Simulation summary

The etch step (*O)2SiF2 + F(g) → (*O)SiF3 + *O• (F• breaking the Si-O back bond, from the Si side) on α-quartz SiO$_{2}$(0001) at an F density of 9.7 per nm² (1.44 nm² cell) was studied in transition-state theory on RPBE//r²SCAN+rVV10 (remark: r2SCAN+rVV10 missed its lab check on barriers; semilocal DFT tends to lower or remove radicals' barriers), where its log10 of the rate of crossing the barrier in s⁻¹ (from the gas at 1 Torr, per free site, 25 °C) equals 2.1, its log10 of the rate of crossing the barrier in s⁻¹ (from the gas at 1 Torr, per free site, 250 °C) equals 2.8 and its log10 of the rate of crossing the barrier in s⁻¹ (from the gas at 1 Torr, per free site, 600 °C) equals 3.2.

The etch step H(g) → H (on the site's own Si), with the surface's Si-Si (the named bond) parted (the first reaction of H• near the Si-Si back bond of (*Si)2SiCl2; once the site has reacted with 1 Cl2) on Cl-terminated Si(111) with one Cl per top-layer Si atom (1.15 nm² cell) was studied in transition-state theory on HSE06-D3(BJ)//r²SCAN+rVV10 with a ωB97M-V cluster correction (remark: r2SCAN+rVV10 missed its lab check on barriers; an adsorbed atom starts beneath the surface; another bond may react more easily; includes the strain of a crowded layer; semilocal DFT tends to lower or remove radicals' barriers), where its log10 of the rate of crossing the barrier in s⁻¹ (from the gas at 1 Torr, per free site, 25 °C) equals 0.5, its log10 of the rate of crossing the barrier in s⁻¹ (from the gas at 1 Torr, per free site, 250 °C) equals 2.6 and its log10 of the rate of crossing the barrier in s⁻¹ (from the gas at 1 Torr, per free site, 600 °C) equals 3.7.

The reaction SiH2Br2(g) → SiH2Br* + Br* (dissociative adsorption; SiH2Br goes to the Ge rest atom and Br to the Ge adatom) at an adatom and the nearest rest atom (bare Ge and bare Ge) on clean Ge(111) 2×2 surface with Ge adatoms (1.66 nm² cell) was studied in transition-state theory on r²SCAN+rVV10 (remark: this method missed its lab check on barriers), where its log10 of the rate of crossing the barrier in s⁻¹ (from the gas at 1 Torr, per free site, 300 °C) equals 1.5, its log10 of the rate of crossing the barrier in s⁻¹ (from the gas at 1 Torr, per free site, 400 °C) equals 1.4, its log10 of the rate of crossing the barrier in s⁻¹ (from the gas at 1 Torr, per free site, 500 °C) equals 1.3, its log10 of the rate constant of crossing the barrier in s⁻¹ (from the adsorbed state, 300 °C) equals 9.6, its log10 of the rate constant of crossing the barrier in s⁻¹ (from the adsorbed state, 400 °C) equals 9.9 and its log10 of the rate constant of crossing the barrier in s⁻¹ (from the adsorbed state, 500 °C) equals 10.2.

The reaction N-SiBr3* + NH3 → N-SiBr2(NH2)* + HBr (co-reactant's ligand exchange; following N-H* + SiBr4 → N-SiBr3* + HBr; the grafted Si is bonded to one NH of the surface) on β-Si3N4(0001) with 6.0 NH2 and 6.0 NH per nm² (1.50 nm² cell) was studied in transition-state theory on HSE06-D3(BJ)//r²SCAN+rVV10 with a CCSD(T) cluster correction (remark: r2SCAN+rVV10 missed its lab check on barriers; the products lie above the transition state), where its log10 of the rate of crossing the barrier in s⁻¹ (from the gas at 1 Torr, per free site, 100 °C) equals -1.7, its log10 of the rate of crossing the barrier in s⁻¹ (from the gas at 1 Torr, per free site, 200 °C) equals -0.8, its log10 of the rate of crossing the barrier in s⁻¹ (from the gas at 1 Torr, per free site, 300 °C) equals -0.3, its log10 of the rate of crossing the barrier in s⁻¹ (from the gas at 1 Torr, per free site, 400 °C) equals 0.2, its log10 of the rate constant of crossing the barrier in s⁻¹ (from the adsorbed state, 100 °C) equals 7.2 and its log10 of the rate constant of crossing the barrier in s⁻¹ (from the adsorbed state, 200 °C) equals 8.6.

Within transition-state theory on rev-vdW-DF2//r²SCAN+rVV10, the etch step CF4(g) → CF3 (on 1 P) + F (on 1 In) (CF4 breaking its C-F bond) on clean InP(110) (1.47 nm² cell) (remark: not checked against measurements) is found to have a log10 of the rate of crossing the barrier in s⁻¹ (from the gas at 1 Torr, per free site, 25 °C) of -30.9, a log10 of the rate of crossing the barrier in s⁻¹ (from the gas at 1 Torr, per free site, 250 °C) of -16.4, a log10 of the rate of crossing the barrier in s⁻¹ (from the gas at 1 Torr, per free site, 600 °C) of -8.4, a log10 of the rate constant of crossing the barrier in s⁻¹ (from the adsorbed state, 25 °C) of -23.2 and a log10 of the rate constant of crossing the barrier in s⁻¹ (from the adsorbed state, 250 °C) of -7.9.

Within transition-state theory on rev-vdW-DF2//r²SCAN+rVV10, the etch step *HfF + HF(g) → *HfF-F + H (on 1 O), where F is shared with Hf (HF splitting its H-F bond; once the site has reacted with 1 HF) on clean a-HfO$_{2}$ (1.19 nm² cell) (remark: not checked against measurements; one patch of a glass that a learned potential made) is found to have a log10 of the rate of crossing the barrier in s⁻¹ (from the gas at 1 Torr, per free site, 25 °C) of 4.4, a log10 of the rate of crossing the barrier in s⁻¹ (from the gas at 1 Torr, per free site, 250 °C) of 3.5, a log10 of the rate of crossing the barrier in s⁻¹ (from the gas at 1 Torr, per free site, 600 °C) of 3.2, a log10 of the rate constant of crossing the barrier in s⁻¹ (from the adsorbed state, 25 °C) of 6.6, a log10 of the rate constant of crossing the barrier in s⁻¹ (from the adsorbed state, 250 °C) of 8.9 and a log10 of the rate constant of crossing the barrier in s⁻¹ (from the adsorbed state, 600 °C) of 10.1.

The reaction SnH4(g) → SnH3* + H* (dissociative adsorption; SnH3 goes to the Ge atom and H to the Sn atom) at neighbouring atoms of two dimers in one row (bare Ge and bare Sn) on clean Ge(001)-2×1 (2.56 nm² cell) was studied in transition-state theory on r²SCAN+rVV10 (remark: this method missed its lab check on barriers; a barrierless path may exist; a lower path may exist; may be too high, as neighbouring dimers tilt alike at a saddle), where its log10 of the rate of crossing the barrier in s⁻¹ (from the gas at 1 Torr, per free site, 300 °C) equals -0.1, its log10 of the rate of crossing the barrier in s⁻¹ (from the gas at 1 Torr, per free site, 400 °C) equals 0.4, its log10 of the rate of crossing the barrier in s⁻¹ (from the gas at 1 Torr, per free site, 500 °C) equals 0.7, its log10 of the rate constant of crossing the barrier in s⁻¹ (from the adsorbed state, 300 °C) equals 5.7, its log10 of the rate constant of crossing the barrier in s⁻¹ (from the adsorbed state, 400 °C) equals 6.7 and its log10 of the rate constant of crossing the barrier in s⁻¹ (from the adsorbed state, 500 °C) equals 7.5.

Within transition-state theory on RPBE//r²SCAN+rVV10, the etch step CF4(g) → CF3 (near the surface, with no covalent bond to it) + F (on 1 Cu), with the surface's Cu-Cu and Cu-Cu formed (CF4 breaking its C-F bond) on clean Cu$_{2}$O(111) surface (1.24 nm² cell) (remark: not checked against measurements; the surface is metastable, as it has a lower form) is found to have a log10 of the rate of crossing the barrier in s⁻¹ (from the gas at 1 Torr, per free site, 25 °C) of -25.3, a log10 of the rate of crossing the barrier in s⁻¹ (from the gas at 1 Torr, per free site, 250 °C) of -12.5 and a log10 of the rate of crossing the barrier in s⁻¹ (from the gas at 1 Torr, per free site, 600 °C) of -5.4.

The reaction In(CH3)3(g) → In(CH3)2* + CH3* (dissociative adsorption) at two atoms of one trimer (bare As and bare As) on clean InAs(111)B-(2×2) surface (1.92 nm² cell) was studied in transition-state theory on r²SCAN+rVV10 (remark: this method missed its lab check on barriers), where its log10 of the rate of crossing the barrier in s⁻¹ (from the gas at 1 Torr, per free site, 400 °C) equals -3.9, its log10 of the rate of crossing the barrier in s⁻¹ (from the gas at 1 Torr, per free site, 550 °C) equals -3.1, its log10 of the rate of crossing the barrier in s⁻¹ (from the gas at 1 Torr, per free site, 700 °C) equals -2.5, its log10 of the rate constant of crossing the barrier in s⁻¹ (from the adsorbed state, 400 °C) equals 3.9, its log10 of the rate constant of crossing the barrier in s⁻¹ (from the adsorbed state, 550 °C) equals 5.5 and its log10 of the rate constant of crossing the barrier in s⁻¹ (from the adsorbed state, 700 °C) equals 6.5.

Within transition-state theory on rev-vdW-DF2//r²SCAN+rVV10, the reaction Al(CH3)3(g) → Al(CH3)2* + CH3* (dissociative adsorption; Al(CH3)2 goes to the Sb atom and CH3 to the In atom) at two bonded surface atoms (bare In and bare Sb) on adsorbate-free InSb(110) (1.80 nm² cell) (remark: r2SCAN+rVV10 missed its lab check on barriers) is found to have a log10 of the rate of crossing the barrier in s⁻¹ (from the gas at 1 Torr, per free site, 300 °C) of 0.8, a log10 of the rate of crossing the barrier in s⁻¹ (from the gas at 1 Torr, per free site, 400 °C) of 0.7, a log10 of the rate of crossing the barrier in s⁻¹ (from the gas at 1 Torr, per free site, 500 °C) of 0.7, a log10 of the rate constant of crossing the barrier in s⁻¹ (from the adsorbed state, 300 °C) of 9.0, a log10 of the rate constant of crossing the barrier in s⁻¹ (from the adsorbed state, 400 °C) of 9.6 and a log10 of the rate constant of crossing the barrier in s⁻¹ (from the adsorbed state, 500 °C) of 10.0.

The reaction AsH3(g) → AsH2* + H* (dissociative adsorption; AsH2 goes to the Al atom and H to the N atom) at two bonded surface atoms (bare Al and bare N) on clean AlN(11$\bar{2}$0) slab (1.07 nm² cell) was studied in transition-state theory on rev-vdW-DF2//r²SCAN+rVV10 (remark: r2SCAN+rVV10 missed its lab check on barriers; a higher saddle may lie on the way), where its log10 of the rate of crossing the barrier in s⁻¹ (from the gas at 1 Torr, per free site, 1100 °C) equals 2.3, its log10 of the rate of crossing the barrier in s⁻¹ (from the gas at 1 Torr, per free site, 1350 °C) equals 2.5, its log10 of the rate of crossing the barrier in s⁻¹ (from the gas at 1 Torr, per free site, 1600 °C) equals 2.7, its log10 of the rate constant of crossing the barrier in s⁻¹ (from the adsorbed state, 1100 °C) equals 9.9, its log10 of the rate constant of crossing the barrier in s⁻¹ (from the adsorbed state, 1350 °C) equals 10.4 and its log10 of the rate constant of crossing the barrier in s⁻¹ (from the adsorbed state, 1600 °C) equals 10.7.

The reaction O-AlH2(NEtMe2)* + H2O → O-AlH(OH)(NEtMe2)* + H2 (co-reactant's ligand exchange; following O-H* + AlH3(NEtMe2) → O-AlH2(NEtMe2)* + H2; the grafted Al is bonded to one O and one OH of the surface) on (0001)-oriented α-Al$_{2}$O$_{3}$ with a hydroxylated surface, 15.3 bridge-bonded OH per nm² (1.37 nm² cell) was studied in transition-state theory on r²SCAN+rVV10 (remark: this method missed its lab check on barriers; other bonds change too), where its log10 of the rate of crossing the barrier in s⁻¹ (from the gas at 1 Torr, per free site, 200 °C) equals 4.9, its log10 of the rate of crossing the barrier in s⁻¹ (from the gas at 1 Torr, per free site, 300 °C) equals 4.6, its log10 of the rate of crossing the barrier in s⁻¹ (from the gas at 1 Torr, per free site, 400 °C) equals 4.4, its log10 of the rate constant of crossing the barrier in s⁻¹ (from the adsorbed state, 100 °C) equals 6.5, its log10 of the rate constant of crossing the barrier in s⁻¹ (from the adsorbed state, 200 °C) equals 7.9 and its log10 of the rate constant of crossing the barrier in s⁻¹ (from the adsorbed state, 300 °C) equals 8.8.

Within transition-state theory on RPBE//r²SCAN+rVV10, the etch step (*Si)2SiCl2 + HCl(g) → (*Si)SiCl3 + *SiH (HCl breaking the Si-Si back bond; once the site has reacted with 1 HCl) on (100)-oriented Si$_{0.5}$Ge$_{0.5}$ with a 2×1 surface whose dimer atoms each carry one Cl (at the Si that starts bonded to Cl at 2.06, Cl at 2.07, Si at 2.36 and Si at 2.38 Å, whose 2.38 Å bond breaks, 1.22 nm² cell) (remark: r2SCAN+rVV10 missed its lab check on barriers; includes the strain of a crowded layer; one random arrangement of the alloy; other bonds change too) is found to have a log10 of the rate of crossing the barrier in s⁻¹ (from the gas at 1 Torr, per free site, 25 °C) of -34.1, a log10 of the rate of crossing the barrier in s⁻¹ (from the gas at 1 Torr, per free site, 250 °C) of -18.5 and a log10 of the rate of crossing the barrier in s⁻¹ (from the gas at 1 Torr, per free site, 600 °C) of -10.0.

Within transition-state theory on HSE06-D3(BJ)//r²SCAN+rVV10, the reaction SiHCl(g) + H* → SiH2Cl* (insertion in a surface bond) at a surface Si atom on 3C-SiC(001) 2×1 covered by H (1.52 nm² cell) (remark: not checked against measurements) is found to have a log10 of the rate of crossing the barrier in s⁻¹ (from the gas at 1 Torr, per free site, 1100 °C) of 4.2, a log10 of the rate of crossing the barrier in s⁻¹ (from the gas at 1 Torr, per free site, 1350 °C) of 3.9, a log10 of the rate of crossing the barrier in s⁻¹ (from the gas at 1 Torr, per free site, 1600 °C) of 3.7, a log10 of the rate constant of crossing the barrier in s⁻¹ (from the adsorbed state, 1100 °C) of 12.0, a log10 of the rate constant of crossing the barrier in s⁻¹ (from the adsorbed state, 1350 °C) of 12.1 and a log10 of the rate constant of crossing the barrier in s⁻¹ (from the adsorbed state, 1600 °C) of 12.2.

Within transition-state theory on HSE06-D3(BJ)//r²SCAN+rVV10, the reaction N2H4(g) + H* → N2H3* + H2(g) (exchange with a surface group; the molecule's H atom bonds to the surface group's H atom, and the rest of the molecule stays on the surface) at a surface Ga atom on otherwise clean GaN(11-20) (1.14 nm² cell) (remark: not checked against measurements) is found to have a log10 of the rate of crossing the barrier in s⁻¹ (from the gas at 1 Torr, per free site, 700 °C) of 2.5, a log10 of the rate of crossing the barrier in s⁻¹ (from the gas at 1 Torr, per free site, 900 °C) of 2.4, a log10 of the rate of crossing the barrier in s⁻¹ (from the gas at 1 Torr, per free site, 1100 °C) of 2.3, a log10 of the rate constant of crossing the barrier in s⁻¹ (from the adsorbed state, 700 °C) of 4.3, a log10 of the rate constant of crossing the barrier in s⁻¹ (from the adsorbed state, 900 °C) of 5.8 and a log10 of the rate constant of crossing the barrier in s⁻¹ (from the adsorbed state, 1100 °C) of 6.8.